Relaxed structures from a DFT study of the reaction NH3(g) → NH2* + H* (dissociative adsorption; NH2 goes to the Ge atom and H to the Sn atom) at the two atoms of one dimer (bare Ge and bare Sn) on otherwise H-covered Ge(001)-2×1

They can include metastable forms and reference structures, such as a clean host or a free molecule. Learned potentials proposed many of the starting structures, and made any amorphous part.

A slab (Ge111H49NSn), relaxed in r2SCAN+rVV10 with the first 64 atoms held:
162
Lattice="16.001 0 0 0 16.001 0 0 0 25" pbc="T T F"
H 2 0.829 6
H 6 0.829 6
H 10.001 0.829 6
H 14.001 0.829 6
H 2 3.171 6
H 6 3.171 6
H 10.001 3.171 6
H 14.001 3.171 6
H 2 4.829 6
H 6 4.829 6
H 10.001 4.829 6
H 14.001 4.829 6
H 2 7.171 6
H 6 7.171 6
H 10.001 7.171 6
H 14.001 7.171 6
H 2 8.83 6
H 6 8.83 6
H 10.001 8.83 6
H 14.001 8.83 6
H 2 11.172 6
H 6 11.172 6
H 10.001 11.172 6
H 14.001 11.172 6
H 2 12.83 6
H 6 12.83 6
H 10.001 12.83 6
H 14.001 12.83 6
H 2 15.172 6
H 6 15.172 6
H 10.001 15.172 6
H 14.001 15.172 6
Ge 2 2 7
Ge 6 2 7
Ge 10.001 2 7
Ge 14.001 2 7
Ge 2 6 7
Ge 6 6 7
Ge 10.001 6 7
Ge 14.001 6 7
Ge 2 10.001 7
Ge 6 10.001 7
Ge 10.001 10.001 7
Ge 14.001 10.001 7
Ge 2 14.001 7
Ge 6 14.001 7
Ge 10.001 14.001 7
Ge 14.001 14.001 7
Ge 0 2 8.414
Ge 4 2 8.414
Ge 8.001 2 8.414
Ge 12.001 2 8.414
Ge 0 6 8.414
Ge 4 6 8.414
Ge 8.001 6 8.414
Ge 12.001 6 8.414
Ge 0 10.001 8.414
Ge 4 10.001 8.414
Ge 8.001 10.001 8.414
Ge 12.001 10.001 8.414
Ge 0 14.001 8.414
Ge 4 14.001 8.414
Ge 8.001 14.001 8.414
Ge 12.001 14.001 8.414
Ge 4.031 0 9.823
Ge 7.969 0 9.82
Ge 12.033 0 9.822
Ge 15.969 0 9.82
Ge 4.027 3.999 9.819
Ge 7.978 4.002 9.826
Ge 12.031 4.001 9.825
Ge 15.964 4 9.822
Ge 4.028 8 9.819
Ge 7.979 8.001 9.823
Ge 12.038 8 9.826
Ge 15.96 8.001 9.825
Ge 4.027 12.002 9.819
Ge 7.978 11.999 9.826
Ge 12.03 11.999 9.826
Ge 15.964 12.001 9.822
Ge 1.998 0 11.148
Ge 9.998 0 11.145
Ge 1.996 3.998 11.147
Ge 1.996 8.001 11.145
Ge 1.996 12.002 11.147
Ge 10.006 4.013 11.167
Ge 10.008 8 11.157
Ge 10.005 11.987 11.168
Ge 6.001 0 11.318
Ge 14.004 0 11.318
Ge 5.998 3.99 11.306
Ge 13.999 4.006 11.325
Ge 6.001 8.001 11.306
Ge 14 8 11.338
Ge 5.998 12.011 11.306
Ge 14 11.994 11.325
Ge 1.997 2 12.512
Ge 10.002 1.998 12.51
Ge 1.992 6 12.508
Ge 10.045 6.017 12.542
Ge 1.992 10 12.509
Ge 10.045 9.983 12.544
Ge 1.997 14.001 12.512
Ge 10.002 14.003 12.51
Ge 6 1.999 12.781
Ge 13.997 1.999 12.778
Ge 5.99 5.994 12.754
Ge 13.973 5.995 12.801
Ge 5.99 10.008 12.755
Ge 13.974 10.005 12.801
Ge 6 14.002 12.781
Ge 13.997 14.001 12.778
Ge 8.104 5.978 14.04
Ge 8.103 10.023 14.043
Ge 0.114 2 14.071
Ge 3.882 1.997 14.068
Ge 8.118 1.997 14.07
Ge 11.882 1.991 14.07
Ge 0.109 5.999 14.067
Ge 3.882 5.991 14.057
Ge 0.11 10.002 14.067
Ge 3.882 10.009 14.058
Ge 0.113 14.001 14.071
Ge 3.882 14.003 14.069
Ge 8.118 14.005 14.07
Ge 11.882 14.009 14.07
Ge 11.893 6.077 14.154
Ge 11.894 9.924 14.155
Ge 8.852 8 15.208
Ge 0.75 0 15.332
Ge 3.245 -0.001 15.332
Ge 8.756 0.001 15.335
Ge 11.252 0 15.332
Ge 0.75 4.002 15.331
Ge 3.246 3.997 15.327
Ge 8.781 3.997 15.319
Ge 11.281 4.005 15.305
Ge 0.748 8 15.329
Ge 3.25 8 15.309
Ge 0.75 11.999 15.331
Ge 3.246 12.003 15.328
Ge 8.781 12.005 15.32
Ge 11.281 11.996 15.305
Sn 11.501 8 16.017
H 6.613 8.02 16.631
H 0.219 -0.001 16.776
H 3.784 0 16.774
H 8.215 0 16.776
H 11.783 0 16.776
H 0.222 4 16.776
H 3.791 4.008 16.768
H 8.223 4.017 16.76
H 11.766 3.963 16.767
H 0.24 7.999 16.782
H 3.816 8 16.751
H 0.222 12 16.777
H 3.791 11.994 16.769
H 8.225 11.986 16.761
H 11.766 12.04 16.767
N 7.588 7.989 16.921
H 7.73 7.144 17.467
H 7.771 8.793 17.514

A slab (Ge111H49NSn), relaxed in r2SCAN+rVV10 with the first 64 atoms held:
162
Lattice="16.001 0 0 0 16.001 0 0 0 25" pbc="T T F"
H 2 0.829 6
H 6 0.829 6
H 10.001 0.829 6
H 14.001 0.829 6
H 2 3.171 6
H 6 3.171 6
H 10.001 3.171 6
H 14.001 3.171 6
H 2 4.829 6
H 6 4.829 6
H 10.001 4.829 6
H 14.001 4.829 6
H 2 7.171 6
H 6 7.171 6
H 10.001 7.171 6
H 14.001 7.171 6
H 2 8.83 6
H 6 8.83 6
H 10.001 8.83 6
H 14.001 8.83 6
H 2 11.172 6
H 6 11.172 6
H 10.001 11.172 6
H 14.001 11.172 6
H 2 12.83 6
H 6 12.83 6
H 10.001 12.83 6
H 14.001 12.83 6
H 2 15.172 6
H 6 15.172 6
H 10.001 15.172 6
H 14.001 15.172 6
Ge 2 2 7
Ge 6 2 7
Ge 10.001 2 7
Ge 14.001 2 7
Ge 2 6 7
Ge 6 6 7
Ge 10.001 6 7
Ge 14.001 6 7
Ge 2 10.001 7
Ge 6 10.001 7
Ge 10.001 10.001 7
Ge 14.001 10.001 7
Ge 2 14.001 7
Ge 6 14.001 7
Ge 10.001 14.001 7
Ge 14.001 14.001 7
Ge 0 2 8.414
Ge 4 2 8.414
Ge 8.001 2 8.414
Ge 12.001 2 8.414
Ge 0 6 8.414
Ge 4 6 8.414
Ge 8.001 6 8.414
Ge 12.001 6 8.414
Ge 0 10.001 8.414
Ge 4 10.001 8.414
Ge 8.001 10.001 8.414
Ge 12.001 10.001 8.414
Ge 0 14.001 8.414
Ge 4 14.001 8.414
Ge 8.001 14.001 8.414
Ge 12.001 14.001 8.414
Ge 4.03 0 9.822
Ge 7.969 0 9.82
Ge 12.033 0 9.822
Ge 15.969 0 9.82
Ge 4.027 3.999 9.819
Ge 7.977 4.002 9.826
Ge 12.031 4.001 9.825
Ge 15.965 4 9.822
Ge 4.028 8.001 9.82
Ge 7.979 8.001 9.824
Ge 12.038 8 9.826
Ge 15.96 8.001 9.825
Ge 4.027 12.002 9.819
Ge 7.977 11.999 9.826
Ge 12.03 11.999 9.826
Ge 15.965 12.001 9.822
Ge 1.999 0 11.148
Ge 9.998 0 11.145
Ge 1.996 3.999 11.147
Ge 1.996 8.001 11.145
Ge 1.997 12.002 11.147
Ge 10.006 4.012 11.166
Ge 10.008 8 11.157
Ge 10.005 11.987 11.168
Ge 6 0 11.318
Ge 14.003 0 11.318
Ge 5.998 3.991 11.307
Ge 14 4.005 11.324
Ge 6.001 8.001 11.307
Ge 14.001 8 11.337
Ge 5.998 12.01 11.308
Ge 14 11.995 11.324
Ge 1.997 2 12.512
Ge 10.002 1.998 12.51
Ge 1.992 6 12.509
Ge 10.045 6.017 12.543
Ge 1.992 10 12.509
Ge 10.045 9.983 12.545
Ge 1.997 14.001 12.512
Ge 10.002 14.002 12.51
Ge 6 1.999 12.78
Ge 13.997 1.999 12.778
Ge 5.989 5.994 12.756
Ge 13.974 5.994 12.799
Ge 5.99 10.007 12.757
Ge 13.975 10.006 12.799
Ge 6 14.002 12.781
Ge 13.997 14.001 12.778
Ge 8.104 5.979 14.041
Ge 8.103 10.022 14.046
Ge 0.113 2 14.071
Ge 3.882 1.997 14.068
Ge 8.118 1.998 14.069
Ge 11.882 1.991 14.07
Ge 0.109 5.999 14.066
Ge 3.882 5.993 14.059
Ge 0.109 10.002 14.067
Ge 3.881 10.007 14.06
Ge 0.113 14.001 14.071
Ge 3.882 14.003 14.068
Ge 8.118 14.004 14.069
Ge 11.882 14.009 14.069
Ge 11.896 6.074 14.152
Ge 11.897 9.926 14.153
Ge 8.858 7.999 15.21
Ge 0.75 0 15.332
Ge 3.245 -0.001 15.332
Ge 8.756 0.001 15.334
Ge 11.251 -0.001 15.331
Ge 0.749 4.002 15.33
Ge 3.245 3.997 15.327
Ge 8.78 3.997 15.319
Ge 11.281 4.005 15.305
Ge 0.747 8 15.328
Ge 3.248 7.999 15.312
Ge 0.749 11.999 15.331
Ge 3.245 12.003 15.328
Ge 8.781 12.006 15.321
Ge 11.281 11.996 15.305
Sn 11.504 7.999 16.009
H 0.218 -0.001 16.776
H 3.784 0 16.774
H 8.214 0 16.776
H 11.782 0 16.776
H 0.221 4 16.776
H 3.79 4.007 16.769
H 8.22 4.015 16.76
H 11.767 3.963 16.767
H 0.234 7.999 16.779
H 3.807 8 16.755
H 0.221 11.999 16.777
H 3.79 11.995 16.769
H 8.224 11.988 16.762
H 11.767 12.041 16.767
H 6.972 8.746 16.949
H 7.134 7.11 17.041
N 7.645 7.985 16.973
H 8.222 8.089 17.802

A slab (Ge111H49NSn), relaxed in r2SCAN+rVV10 with the first 64 atoms held:
162
Lattice="16.001 0 0 0 16.001 0 0 0 25" pbc="T T F"
H 2 0.829 6
H 6 0.829 6
H 10.001 0.829 6
H 14.001 0.829 6
H 2 3.171 6
H 6 3.171 6
H 10.001 3.171 6
H 14.001 3.171 6
H 2 4.829 6
H 6 4.829 6
H 10.001 4.829 6
H 14.001 4.829 6
H 2 7.171 6
H 6 7.171 6
H 10.001 7.171 6
H 14.001 7.171 6
H 2 8.83 6
H 6 8.83 6
H 10.001 8.83 6
H 14.001 8.83 6
H 2 11.172 6
H 6 11.172 6
H 10.001 11.172 6
H 14.001 11.172 6
H 2 12.83 6
H 6 12.83 6
H 10.001 12.83 6
H 14.001 12.83 6
H 2 15.172 6
H 6 15.172 6
H 10.001 15.172 6
H 14.001 15.172 6
Ge 2 2 7
Ge 6 2 7
Ge 10.001 2 7
Ge 14.001 2 7
Ge 2 6 7
Ge 6 6 7
Ge 10.001 6 7
Ge 14.001 6 7
Ge 2 10.001 7
Ge 6 10.001 7
Ge 10.001 10.001 7
Ge 14.001 10.001 7
Ge 2 14.001 7
Ge 6 14.001 7
Ge 10.001 14.001 7
Ge 14.001 14.001 7
Ge 0 2 8.414
Ge 4 2 8.414
Ge 8.001 2 8.414
Ge 12.001 2 8.414
Ge 0 6 8.414
Ge 4 6 8.414
Ge 8.001 6 8.414
Ge 12.001 6 8.414
Ge 0 10.001 8.414
Ge 4 10.001 8.414
Ge 8.001 10.001 8.414
Ge 12.001 10.001 8.414
Ge 0 14.001 8.414
Ge 4 14.001 8.414
Ge 8.001 14.001 8.414
Ge 12.001 14.001 8.414
Ge 4.031 0 9.821
Ge 7.964 0 9.819
Ge 12.028 0 9.822
Ge 15.969 0 9.822
Ge 4.036 4 9.823
Ge 7.967 4 9.823
Ge 12.023 4.002 9.826
Ge 15.975 3.998 9.818
Ge 4.041 8 9.823
Ge 7.971 8.001 9.831
Ge 12.026 8 9.821
Ge 15.973 8.001 9.823
Ge 4.037 12 9.823
Ge 7.967 12.001 9.823
Ge 12.023 11.999 9.826
Ge 15.975 12.003 9.818
Ge 2 0 11.148
Ge 9.994 0 11.145
Ge 2.003 3.999 11.147
Ge 2.006 8 11.146
Ge 2.003 12.001 11.147
Ge 9.991 4.008 11.161
Ge 10.007 8.001 11.164
Ge 9.991 11.993 11.161
Ge 5.997 0 11.318
Ge 14 0 11.317
Ge 6.001 4.008 11.325
Ge 14.004 3.988 11.306
Ge 6 8.001 11.333
Ge 13.997 8 11.313
Ge 6.002 11.993 11.326
Ge 14.004 12.012 11.306
Ge 2.001 2 12.511
Ge 9.991 1.998 12.51
Ge 2.01 6 12.51
Ge 9.972 6.006 12.541
Ge 2.011 10 12.509
Ge 9.973 9.995 12.541
Ge 2.001 14 12.512
Ge 9.991 14.003 12.51
Ge 6.001 2.001 12.777
Ge 13.999 1.997 12.781
Ge 6.031 6 12.799
Ge 14.018 5.988 12.757
Ge 6.031 10.001 12.8
Ge 14.018 10.012 12.757
Ge 6.001 14 12.777
Ge 13.999 14.003 12.781
Ge 11.915 5.911 14.049
Ge 0.117 1.998 14.069
Ge 3.884 2 14.069
Ge 8.112 2.008 14.074
Ge 11.877 1.978 14.064
Ge 0.122 5.993 14.062
Ge 3.894 6 14.066
Ge 0.123 10.007 14.061
Ge 3.895 10 14.066
Ge 11.915 10.091 14.05
Ge 0.117 14.002 14.07
Ge 3.884 14 14.069
Ge 8.112 13.993 14.074
Ge 11.877 14.023 14.064
Ge 8.115 6.119 14.15
Ge 8.116 9.882 14.151
Ge 0.754 0 15.332
Ge 3.249 0 15.33
Ge 8.739 0 15.33
Ge 11.234 0 15.333
Ge 0.757 3.997 15.328
Ge 3.253 4.002 15.329
Ge 8.718 4.033 15.313
Ge 11.216 3.955 15.321
Ge 0.753 8 15.314
Ge 3.254 8 15.329
Sn 10.969 8 15.305
Ge 0.757 12.003 15.328
Ge 3.253 11.998 15.329
Ge 8.718 11.969 15.314
Ge 11.217 12.047 15.321
Ge 8.296 8.001 15.834
H 0.216 0 16.774
H 3.782 0 16.774
H 8.212 -0.001 16.777
H 11.779 0 16.772
H 0.217 4.003 16.771
H 3.781 4 16.774
H 8.234 3.976 16.776
H 11.775 3.983 16.761
H 0.191 8 16.756
H 3.767 8.001 16.78
H 0.215 11.994 16.771
H 3.781 12.002 16.775
H 8.235 12.023 16.777
H 11.776 12.022 16.761
H 13.242 8.011 17.052
N 12.254 7.998 17.289
H 12.075 7.168 17.845
H 12.056 8.813 17.86
